First-principles data

| Compound | Case | Theory | Result |
|---|---|---|---|
| association complex formed by MoF5 and BCl3 in the gas phase before they exchange ligands to yield MoClF4 and BCl2F | multiplicity = 2 | ωB97X-D3(BJ) | scissile Mo–F bond distance 1.81 Å; Mayer bond order for the molybdenum–fluorine bond that undergoes cleavage in the reaction 0.95; scissile B–Cl bond distance 1.78 Å; Mayer bond order for the boron–chlorine bond that undergoes cleavage in the reaction 1.12; molybdenum–chlorine distance for the bond that the reaction forms 2.78 Å; Mayer bond order of the new Mo–Cl bond made by the reaction 0.34 |
| vapor-phase ligand metathesis of Mo(CH3)3F3 with Al(CH3)3 giving Mo(CH3)4F2 and Al(CH3)2F | - | ωB97X-D3(BJ) | r(Mo–F) of the reacting bond in the first reactant 1.84 Å; Mayer's bond order for the reacting molybdenum-fluorine bond in the first-listed reactant 0.96; q_Hirshfeld(Mo) in the first reactant 0.91 e; length of the aluminum–carbon bond that reacts in the second reactant 1.96 Å; Mayer bond order of the reacting Al-C bond in the second reactant 1.05; Hirshfeld (stockholder) charge of aluminum in the second reactant 0.59 e |
| post-reaction complex of the gas-phase protolysis Mo(OH)F5 + H2O → Mo(OH)2F4 + HF | singlet spin state | ωB97X-D3(BJ) | scissile Mo–F bond distance 3.61 Å; Mayer bond order for the molybdenum–fluorine bond that undergoes cleavage in the reaction 0.02; scissile H–O bond distance 1.56 Å; Mayer bond order for the hydrogen–oxygen bond that undergoes cleavage in the reaction 0.13; molybdenum–oxygen distance for the bond that the reaction forms 1.95 Å; Mayer bond order of the new Mo–O bond made by the reaction 0.89 |
| protolytic elimination of HCl from MoCl3F + HF to form MoCl2F2 in the gas phase | - | ωB97X-D3(BJ) | length of the new molybdenum–fluorine bond in the first reaction product 1.84 Å; Mayer bond index for the Mo-F bond formed in the first product 0.89; partial atomic charge (Hirshfeld) on Mo in product 1 0.81 e; length of the newly formed H–Cl bond in the second product 1.28 Å; Mayer bond order between the newly bonded H and Cl atoms in the second product 0.99 |